We ran SevenNet-0 (machine-learned potential) on In2GeMoS8 in I-4m2 and found that its formation energy is -0.35 eV atom⁻¹.

We ran r²SCAN+rVV10 on SnPtS2Se2 in P2/m and found that its formation energy is -0.53 eV atom⁻¹.

We ran DFT (LDA) on Sc4AlInN6 in Cm and found that its formation energy is -1.98 eV atom⁻¹.

When CuSnO2 in P4mm is calculated with optB86b-vdW (remark: doubtful: it includes the strain energy of another functional's geometry), the formation energy is -0.99 eV atom⁻¹.

We ran PBE+D3(BJ) on Zr3S4Se2 in C2/m and found that its formation energy is -1.56 eV atom⁻¹.

When Li4Ta3NbO12 in R3 is calculated with DFT-PBE (remark: doubtful: it includes the strain energy of another functional's geometry), the formation energy is -2.67 eV atom⁻¹.

We ran rev-vdW-DF2 on Ni3PtO8 in P-3m1 and found that its formation energy is -0.78 eV atom⁻¹.

When Ba2TiPbO6 in P4mm is calculated with SevenNet-0 (machine-learned potential), the formation energy is -2.43 eV atom⁻¹.

We ran DFT-PBEsol on SiGe2N4 in P1 (remark: doubtful) and found that its formation energy is -0.48 eV atom⁻¹.

When a free-standing 2D crystal of PdTa2S6 is calculated with DFT-PBE, the formation energy is -0.86 eV atom⁻¹.

When Ge3SiC in Cm is calculated with PET-OMat-S (machine-learned potential), the formation energy is 0.31 eV atom⁻¹.

We ran revPBE+D3(BJ) on Ga3AlP4 in I-42m (remark: doubtful: it includes the strain energy of another functional's geometry) and found that its formation energy is -0.41 eV atom⁻¹.

We ran optB88-vdW on a free-standing 2D crystal of Ge2Sb4SeTe7 in Cm (1-layer) (remark: doubtful: it includes the strain energy of another functional's geometry) and found that its formation energy is -0.06 eV atom⁻¹.

We ran DFT (LDA) on Ti2MoSi6 in C222 (remark: doubtful: it includes the strain energy of another functional's geometry) and found that its formation energy is -0.64 eV atom⁻¹.

We ran MACE-MPA-0+D3(BJ) (machine-learned potential) on Mg2SiGeO6 in Cm and found that its formation energy is -2.55 eV atom⁻¹.

When RuNiCu in I4mm is calculated with DFT-PBEsol (remark: doubtful: it includes the strain energy of another functional's geometry), the formation energy is 0.19 eV atom⁻¹.

When GeSb2Se4 in R-3m is calculated with DFT-PBEsol, the formation energy is -0.07 eV atom⁻¹.

We ran SevenNet-l3i5 (machine-learned potential) on MgZnLa4O8 in Cmmm and found that its formation energy is -2.96 eV atom⁻¹.

When orthorhombic Cu2GeSe3 is calculated with DFT-PBEsol, the formation energy is -0.22 eV atom⁻¹. As measured, Cu2GeSe3 (Imm2) has a formation enthalpy of -173.9 kJ/mol (298 K, EMF).

When ordered Sb2Se1.5Te1.5 in C2/m is calculated with rev-vdW-DF2, the formation energy is -0.19 eV atom⁻¹.

We ran DFT-PBE on CrCS in Pmn21 (remark: doubtful: it includes the strain energy of another functional's geometry) and found that its formation energy is 0.28 eV atom⁻¹.

We ran r²SCAN+D3(BJ) on BaAu5 in P6/mmm (remark: doubtful: it includes the strain energy of another functional's geometry) and found that its formation energy is -0.33 eV atom⁻¹.

We ran vdW-DF-C09 on ordered Sc0.5Ga0.5N in P3m1 (remark: doubtful: it includes the strain energy of another functional's geometry) and found that its formation energy is -1.36 eV atom⁻¹.

We ran DFT-PBE on ZnCdSn2O6 in R3 and found that its formation energy is -1.46 eV atom⁻¹.